{"formula": "(In, Y)-codoped w-AlN with In on 16.7% and Y on 16.7% of cation sites", "case": "zero external stress, single Al32In8Y8N48 SQS cell, concerted ferroelectric switching via layered hexagonal geometry", "xc": "DFT (PBEsol)", "remark": "not checked against measurements", "activation barrier for ferroelectric switching [meV per formula unit]": 221.0, "relative energy of the reversed state (initial state = 0, dopants not redistributed) [meV per formula unit]": -0.2, "Ps = ΔP/2 along the c axis [μC/cm²]": 116.5}
{"formula": "amorphous ternary oxide containing indium and zinc in a mole ratio of 1 to 2", "case": "13 O atoms (those within 4 Å of the defect) at an O vacancy holding one H (charge +1; as H on metal; the missing O was bonded to 1 In and 3 Zn; nearest metals Zn at 1.9 Å, Zn at 1.9 Å, In at 2.4 Å, Zn at 2.8 Å and In at 3.0 Å)", "xc": "r2SCAN meta-GGA", "remark": "not checked against measurements; a learned potential made the glass; includes a lasting rearrangement of the glass; without the cell's charged background, about 0.2 eV higher per unit of positive charge", "average initial-state O 1s BE shift vs. the same atoms in the defect-free cell [eV]": -0.11}
{"formula": "a-InGaZnO (In:Ga:Zn = 3:2:1)", "case": "Zn atom (neighbours O at 1.94, 2.00 and 2.09 Å; H at 1.53 Å; nearest metal Ga at 3.02 Å; 1.53 Å from the defect) at an O vacancy holding two H (charge 0; as two H on metals; the missing O was bonded to 1 In, 1 Ga and 1 Zn; nearest metals Ga at 1.8 Å, Zn at 1.9 Å, In at 2.2 Å, Ga at 3.2 Å and Ga at 3.5 Å)", "xc": "LAK ΔSCF on r2SCAN geometries", "remark": "not checked against measurements; a learned potential made the glass", "Zn 2p BE shift vs. mean Zn BE of the defect-free film [eV]": 0.14}
{"formula": "CoSi2", "sg": "Fm-3m", "case": "vacancy-mediated La diffusion, replacing silicon, with a silicon-site vacancy as its partner", "xc": "PBEsol on r2SCAN geometries", "remark": "not checked against measurements; a structure wasn't relaxed in its final electronic state; the host rearranges differently round the pair and the lone vacancy", "solute–vacancy binding enthalpy at 0 K (positive when the pair is bound) [eV]": 4.15}
{"formula": "bare Si(001)-(2×1) surface, biaxial strain −3.0%", "case": "neutral S atom on Si's site, 2.22 nm² surface cell", "xc": "HSE06-D3(BJ)//r2SCAN+rVV10", "remark": "r2SCAN+rVV10 missed its lab check; includes a rearrangement of the surface; its electronic state is in doubt; may include the trapping of the dopant's carrier", "E_seg, 9th → 4th layer, under a dimer row (negative if favorable) [eV]": -1.42}
{"formula": "tetragonal BaTiO3", "sg": "P4mm", "case": "Ir on Ti's site", "xc": "r2SCAN with HSE06 band edges", "remark": "the perfect host is probably unstable at 0 K; spin-orbit coupling matters here, and is left out; less sure for a partly filled d or f shell; the host's gap is unsure", "transition level ε(+3/+2) measured from the VBM [eV]": 0.64, "transition level ε(+3/+2) measured down from the CBM [eV]": 2.66}
{"formula": "ordered Hf0.5Zr0.5O2", "sg": "Pc", "case": "Ga–W defect pair (Ga_Hf–W_Hf), polar o-phase, (001) planes stacked Hf/Zr/Hf/Zr, q = 0, spin state S = 1/2, local symmetry ~C1", "xc": "PBEsol on HSE06 geometries", "total net spin on gallium atoms [electrons]": 0.00, "total net spin on hafnium atoms [electrons]": 0.01, "total net spin on oxygen atoms [electrons]": 0.24, "total net spin on tungsten atoms [electrons]": 0.68, "total net spin on zirconium atoms [electrons]": 0.06}
{"formula": "vacancy-compensated Sn-doped ZnO in the layered hexagonal phase, kept flat, with 2.08% Sn and 2.08% vacancies per cation site", "case": "cell and ions relaxed to zero stress, single Zn46SnO48 SQS cell", "xc": "r2SCAN+rVV10", "remark": "not checked against measurements", "E − Ewz [meV per formula unit]": 76.1}